First-principles data

Crystal, Symmetry, Case, Theory, Remark, Substitution energy E_sub [eV]
ordered Sn0.25Ge0.75, I-42d, "Ga-on-Sn substitution, 1 in 8", r2SCAN+SOC, doubtful: it includes the strain energy of another functional's geometry, -0.04
tetragonal platinum(II) sulfide, -, "Cd-on-Pt substitution, 1 in 16", r2SCAN+rVV10, -, 0.14
SrRuO3 (SRO), C222_1, "K-on-Sr substitution (10-fold site), 1 in 8", MACE-MPA-0 (machine-learned potential), -, 2.92
CsCl-type ruthenium aluminide, -, "Mo-on-Ru substitution, 1 in 16", optB88-vdW, doubtful: it includes the strain energy of another functional's geometry, 1.13
ζ′-Au5Sn, -, "Na-on-Sn substitution, 1 in 4", PET-OMat-S (machine-learned potential), -, -0.46
CaPtAs, Pmc2_1, "Ba-on-Ca substitution (next to 4 As and 6 Pt), 1 in 8", MS1, doubtful: it includes the strain energy of another functional's geometry, 0.53
Li2Tl, Cmcm, "Pb-on-Tl substitution, 1 in 12", GGA-PBEsol, -, -0.24
pyrite platinum pernitride, -, "Sc-on-Pt substitution, 1 in 8", WC, doubtful: it includes the strain energy of another functional's geometry, -2.24
Ca2WO5, C2, "Sc-on-Ca substitution, 1 in 8", r2SCAN+D3(BJ)-ATM, doubtful: it includes the strain energy of another functional's geometry, 0.00
YbRh2Si2 (ytterbium rhodium silicide), I4/mmm, "Cu-on-Rh substitution, 1 in 10", HSE, -, 2.59
η-uranium trioxide, -, "Se-on-O substitution (site 1 of 3), 1 in 24", GAM, doubtful: it includes the strain energy of another functional's geometry, 3.93
ordered Hf0.25Zr0.75Bi, Pmmn, "As-on-Bi substitution (site 1 of 3), 1 in 16", r²SCAN, -, -1.43